Task: estimate the r2SCAN+U result for K2Fe6O9 [C2, no. 5].
Answer: ρ_calc 3.63 g cm⁻³ and decomposition energy ΔEd (compound minus competing phases) 130 meV/atom

Task: estimate the r2SCAN+rVV10 result for SrV2O6 [Cmce, no. 64] (spin-restricted).
Answer: ρ_calc 3.38 g cm⁻³ and cohesive energy 6.03 eV/atom

Q: What does r2SCAN+rVV10 give for NiAs-type MnSe?
A: The ρ_calc is 5.72 g cm⁻³, the decomposition energy ΔEd (compound minus competing phases) is -158 meV/atom and the cohesive energy is 4.01 eV/atom.
In the lab, MnSe (cubic, Fm-3m) shows a density of 5.59 g/cm³ (288 K). In the lab, MnSe (α, Fm-3m) shows a cohesive energy of 697.5 kJ/mol (298 K, mass spectrometry).

Q: What does GGA-PBE give for Ti3Sb [I4/mcm, no. 140]?
A: The ρ_calc is 6.00 g cm⁻³, the decomposition energy ΔEd (compound minus competing phases) is 54 meV/atom, the cohesive energy is 4.96 eV/atom and the density of states at the Fermi level is 1.17 per eV per atom.

Task: estimate the r2SCAN+rVV10 result for CaLaI4 [Imma] (no spin).
Answer: ρ_calc 4.69 g cm⁻³, cohesive energy 3.72 eV/atom and density of states at the Fermi level 0.412 per eV per atom

Q: What does GGA-PBE give for DyNi4In [F-43m, no. 216]?
A: The ρ_calc is 9.69 g cm⁻³, the decomposition energy ΔEd (compound minus competing phases) is -41 meV/atom and the density of states at the Fermi level is 0.76 per eV per atom.

Q: What does r2SCAN+rVV10 give for K3LaTe6 [R-3c, no. 167]?
A: The ρ_calc is 4.34 g cm⁻³ and the cohesive energy is 3.21 eV/atom.

Task: estimate the r²SCAN result for GdThGe4 [P6/mmm].
Answer: ρ_calc 8.45 g cm⁻³, decomposition energy ΔEd (compound minus competing phases) 142 meV/atom, cohesive energy 4.77 eV/atom and density of states at the Fermi level 0.52 per eV per atom

Task: estimate the r2SCAN+U result for Cr3F7 [P2_1/m, no. 11].
Answer: ρ_calc 3.70 g cm⁻³

Q: What does r²SCAN give for Ho5Th3S6 [R-3m, no. 166]?
A: The ρ_calc is 8.46 g cm⁻³, the decomposition energy ΔEd (compound minus competing phases) is 144 meV/atom and the density of states at the Fermi level is 0.71 per eV per atom.

Task: estimate the r²SCAN result for WBe3B2 [P6/mmm, no. 191].
Answer: ρ_calc 7.98 g cm⁻³, decomposition energy ΔEd (compound minus competing phases) 228 meV/atom, cohesive energy 5.27 eV/atom and density of states at the Fermi level 0.27 per eV per atom

Task: estimate the r²SCAN result for KNaSO4 [Cc, no. 9].
Answer: ρ_calc 2.61 g cm⁻³, decomposition energy ΔEd (compound minus competing phases) 25 meV/atom and cohesive energy 4.31 eV/atom

Q: What does GGA-PBE give for BaPdF4 [I4/mcm, no. 140]?
A: The ρ_calc is 4.93 g cm⁻³, the decomposition energy ΔEd (compound minus competing phases) is -14 meV/atom and the cohesive energy is 4.28 eV/atom.
In the lab, BaPdF4 (I4/mcm) shows a density of 5.16 g/cm³ (KBrF4 type, X-ray).

Task: estimate the r2SCAN+rVV10 result for AgCrP2S6 [P2/c, no. 13].
Answer: ρ_calc 3.39 g cm⁻³, decomposition energy ΔEd (compound minus competing phases) -30 meV/atom and cohesive energy 3.75 eV/atom

Task: estimate the r²SCAN result for Ti4Sb2N [I4/mmm, no. 139].
Answer: ρ_calc 6.15 g cm⁻³, decomposition energy ΔEd (compound minus competing phases) 59 meV/atom, cohesive energy 5.00 eV/atom and density of states at the Fermi level 0.43 per eV per atom

Q: What does r2SCAN+rVV10 give for AlSb?
A: The ρ_calc is 4.23 g cm⁻³, the decomposition energy ΔEd (compound minus competing phases) is -238 meV/atom and the cohesive energy is 3.51 eV/atom.
Measurements on it find a density of 4.29 g/cm³ (zincblende, 300 K) and a cohesive energy of 3.3 eV per atom (zincblende).

Task: estimate the r²SCAN result for BaMn2P2 [P-3m1, no. 164].
Answer: ρ_calc 4.48 g cm⁻³ and cohesive energy 4.00 eV/atom

Task: estimate the r2SCAN+U result for KBaTiOsO6 [P4/nmm].
Answer: ρ_calc 6.79 g cm⁻³ and decomposition energy ΔEd (compound minus competing phases) 6 meV/atom

Task: estimate the r²SCAN result for YCoB2 [Pnma, no. 62].
Answer: ρ_calc 6.13 g cm⁻³, decomposition energy ΔEd (compound minus competing phases) 77 meV/atom and cohesive energy 5.80 eV/atom

Task: estimate the r²SCAN result for YP2 [Pnma].
Answer: ρ_calc 4.39 g cm⁻³, cohesive energy 4.68 eV/atom and density of states at the Fermi level 0.433 per eV per atom

Task: estimate the GGA-PBE result for CaPdSn [P-62m, no. 189].
Answer: ρ_calc 6.41 g cm⁻³, decomposition energy ΔEd (compound minus competing phases) 29 meV/atom, cohesive energy 3.70 eV/atom and density of states at the Fermi level 0.50 per eV per atom

Task: estimate the r²SCAN result for Ba4Cu3MnO12 [Im-3m, no. 229].
Answer: ρ_calc 6.64 g cm⁻³, decomposition energy ΔEd (compound minus competing phases) 217 meV/atom, cohesive energy 4.55 eV/atom and density of states at the Fermi level 0.67 per eV per atom

Task: estimate the GGA-PBE result for BH3 [P2_1/c, no. 14] (spin-restricted).
Answer: ρ_calc 0.44 g cm⁻³ and cohesive energy 3.30 eV/atom
Experiment gives BH3 (phase not stated) a density of 0.578 g/cm³ (90 K).

Q: What does r²SCAN give for CuPN2 [I-42d]?
A: The ρ_calc is 5.32 g cm⁻³, the decomposition energy ΔEd (compound minus competing phases) is 16 meV/atom and the cohesive energy is 4.48 eV/atom.

Q: What does r²SCAN give for LiLa2FeO6 [C2/m, no. 12]?
A: The ρ_calc is 6.47 g cm⁻³, the decomposition energy ΔEd (compound minus competing phases) is -73 meV/atom and the cohesive energy is 5.89 eV/atom.

Q: What does r²SCAN give for Nb2PbC [P-3m1, no. 164]?
A: The ρ_calc is 9.34 g cm⁻³, the decomposition energy ΔEd (compound minus competing phases) is 83 meV/atom, the cohesive energy is 6.18 eV/atom and the density of states at the Fermi level is 0.40 per eV per atom.

Q: What does r²SCAN give for PbF4 [P6_2, no. 171]?
A: The ρ_calc is 7.44 g cm⁻³, the decomposition energy ΔEd (compound minus competing phases) is 34 meV/atom and the cohesive energy is 3.29 eV/atom.
As measured, PbF4 (I4/mmm) has a cohesive energy of 3.02 eV per atom (heats of formation). As measured, PbF4 (tetragonal, I4/mmm) has a density of 6.7 g/cm³ (298 K).

Q: What does r²SCAN give for NdCuS2 [P21/c]?
A: The ρ_calc is 5.66 g cm⁻³ and the decomposition energy ΔEd (compound minus competing phases) is -35 meV/atom.

Q: What does r2SCAN+U give for Sm2Mo2O7 [I4_1/a, no. 88]?
A: The ρ_calc is 7.08 g cm⁻³ and the decomposition energy ΔEd (compound minus competing phases) is -23 meV/atom.

Q: What does r²SCAN give for Sc3Zr2Pt3 [P6_3/mcm, no. 193]?
A: The ρ_calc is 9.50 g cm⁻³, the decomposition energy ΔEd (compound minus competing phases) is 55 meV/atom, the cohesive energy is 6.07 eV/atom and the density of states at the Fermi level is 1.04 per eV per atom.

Q: What does r2SCAN+rVV10 give for Na2WTcO6 [P21/c]?
A: The ρ_calc is 6.34 g cm⁻³, the decomposition energy ΔEd (compound minus competing phases) is 8 meV/atom and the cohesive energy is 5.60 eV/atom.

Q: What does r2SCAN+rVV10 give for CaIn2As2 [R-3m, no. 166]?
A: The ρ_calc is 5.26 g cm⁻³, the decomposition energy ΔEd (compound minus competing phases) is -49 meV/atom and the cohesive energy is 3.49 eV/atom.